| crystal | symmetry | functional | result |
|---|---|---|---|
| Mg2Pd3Pt3 | Pmmm | DFT-r2SCAN | E_f -0.54 eV per atom |
| AcKSe4Sr2 | P2/m | r2SCAN+rVV10 | effective hole mass m_h parallel to [101] 0.79 m0; m_h* (∥ b) 1.1 m0; hole mass along an axis tilted 2° from [10−1] 2.1 m0 |